{"formula": "β-trisilicon tetranitride", "sg": "No. 176", "case": "Hf-C pair (HfSi–CSi), charge -3, spin 1/2, about C1 symmetry, nucleus: Hf with 5 N at 2.03 to 2.32 Å, part of the defect, 3.17 Å from the atom with the most spin", "xc": "PBEsol on HSE06 geometries", "integrated spin magnetization in the atom's Voronoi volume [electrons]": 0.077}
{"formula": "alpha-quartz silicon(IV) oxide", "sg": "No. 154", "case": "Li-Mg pair (Liᵢ–Mg(Si)), charge 0, spin 1/2, about C1 symmetry, nucleus: Si with 4 O at 1.60 to 1.63 Å, 3.73 Å from the atom with the most spin", "xc": "r²SCAN on HSE06 geometries", "integrated spin magnetization in the atom's Voronoi volume [electrons]": 0.000}
{"formula": "monoclinic HfO2", "sg": "P21/c", "case": "C on O's site next to Zr on Hf's site, charge -1, spin 1/2, on the O site with 4 Hf at a mean 2.20 Å, about C1 symmetry, nucleus: Hf with 6 O at 2.04 to 2.27 Å and 1 C at 2.27 Å, 2.27 Å from the atom with the most spin", "xc": "PBEsol on HSE06 geometries", "remark": "this charge is never the stable one", "integrated spin magnetization in the atom's Voronoi volume [electrons]": 0.076}
{"formula": "rutile SnO2", "sg": "P42/mnm", "case": "Ag on Sn's site, charge 0, spin 1/2, about C2h symmetry, nucleus: Sn with 6 O at 2.02 to 2.07 Å, 3.21 Å from the atom with the most spin, mean of 2 alike", "xc": "hybrid DFT (HSE06)", "integrated spin magnetization in the atom's Voronoi volume [electrons]": -0.001, "net s-electron spin within the atom's projector augmented-wave sphere [electrons]": -0.003, "d contribution to the site's PAW-sphere spin magnetisation [electrons]": 0.001}
{"formula": "3C-carborundum", "case": "Cu substituting for Si (CuSi), 3C polytype, charge +1, spin 1, about C3v symmetry, nucleus: Cu with 4 C at 2.00 to 2.03 Å, part of the defect and with the most spin", "xc": "hybrid DFT (HSE06)", "integrated spin magnetization in the atom's Voronoi volume [electrons]": 0.397, "net s-electron spin within the atom's projector augmented-wave sphere [electrons]": -0.008, "p-projected spin magnetization within the atom's PAW sphere [electrons]": 0.073, "d contribution to the site's PAW-sphere spin magnetisation [electrons]": 0.250}
{"formula": "ordered Hf₀.₅Zr₀.₅O₂", "sg": "No. 7", "case": "N-N pair (NO–NO), polar orthorhombic phase, Hf and Zr in alternate (001) planes, charge +3, spin 1/2, on the O site with 2 Hf and 1 Zr at a mean 2.11 Å and the O site with 2 Hf and 2 Zr at a mean 2.19 Å, about C1 symmetry, nucleus: Hf with 6 O at 1.96 to 2.35 Å and 2 N at 2.21 to 2.70 Å, 2.7 Å from the atom with the most spin", "xc": "PBEsol on HSE06 geometries", "integrated spin magnetization in the atom's Voronoi volume [electrons]": 0.034}
{"formula": "monoclinic ZrO2", "sg": "P21/c", "case": "Al on Zr's site next to Sc on Zr's site, charge -1, spin 1/2, about C1 symmetry, nucleus: Sc with 7 O at 2.06 to 2.37 Å, part of the defect, 2.37 Å from the atom with the most spin", "xc": "PBEsol on HSE06 geometries", "remark": "this charge is never the stable one", "integrated spin magnetization in the atom's Voronoi volume [electrons]": -0.008}
{"formula": "HfSiO4", "sg": "I41/amd", "case": "La on Hf's site next to a vacancy of O, charge +2, spin 1/2, about C1 symmetry, nucleus: La with 7 O at 2.28 to 2.44 Å, part of the defect, 4.83 Å from the atom with the most spin", "xc": "hybrid DFT (HSE06)", "remark": "the defect's images may have set the spin's place", "integrated spin magnetization in the atom's Voronoi volume [electrons]": 0.004, "net s-electron spin within the atom's projector augmented-wave sphere [electrons]": 0.001, "p-projected spin magnetization within the atom's PAW sphere [electrons]": 0.003}